Calculated properties

| Formula | Space group | System | Method | Remark | Critical engineering shear strain at the stress peak [%] |
|---|---|---|---|---|---|
| cubic Co | Fm-3m, #225 | fully relaxed (111)[-1-12] shear deformation | RPBE | not checked against measurements; the functionals may not fail in the same way; in PBEsol an instability sets in before the peak | 31.5 |
| RuSi | Pm-3m | in shear on (110) along [1-10], other stresses relaxed | DFT (PBEsol) | not checked against measurements; in r2SCAN an instability sets in before the peak | 14 |
| cubic TaC | Fm-3m, #225 | fully relaxed (001)[110] shear deformation | r2SCAN meta-GGA | not checked against measurements; in r2SCAN an instability sets in before the peak | 25.7 |
| cubic PtAl2 | Fm-3m, #225 | fluorite structure, (001)[110] shear, other stress components relaxed | DFT (PBEsol) | not checked against measurements; in r2SCAN an instability sets in before the peak; the crystal gives way abruptly | 33.2 |
| cubic GaP | F-43m, #216 | fully relaxed (111)[11-2] shear deformation | DFT (PBEsol) | not checked against measurements; another distortion may set in much earlier | 31.5 |
| cubic CuZn | Pm-3m, #221 | fully relaxed (112)[-1-11] shear deformation | r2SCAN meta-GGA | not checked against measurements; so low a stress is rough, and there may be a later peak | 5.7 |
| tetragonal RuO2 | P4_2/mnm, #136 | rutile structure, shear on the (110) plane in the [001] direction, remaining stresses relaxed to zero | RPBE | not checked against measurements; in r2SCAN an instability sets in before the peak; the crystal gives way abruptly | 25.2 |
| cubic VN | Fm-3m, #225 | fully relaxed (111)[11-2] shear deformation | DFT (PBEsol) | not checked against measurements; in r2SCAN the structure is unstable, or nearly so, even before it's strained; another distortion may set in much earlier; earlier instabilities weren't tested | 49 |
| cubic Ni3Al | Pm-3m, #221 | L1₂, sheared along [11-2] on (111), normal and other shear stresses relaxed | RPBE | not checked against measurements; in PBEsol an instability sets in before the peak | 14 |
| BeTe | F-43m | in shear on (111) along [1-10], other stresses relaxed | DFT (PBEsol) | not checked against measurements | 38.5 |
| Al3Sc | Pm-3m | L12 structure, in shear on (001) along [100], other stresses relaxed | r2SCAN meta-GGA | not checked against measurements; in r2SCAN an instability sets in before the peak; the crystal gives way abruptly | 29.8 |
| hexagonal CoSn | P6/mmm, #191 | CoSn structure, sheared on the (0001) plane in the [-12-10] direction, all other stresses zero | r2SCAN meta-GGA | not checked against measurements; run without spin, though a magnetic state lies lower at the highest stress | 28 |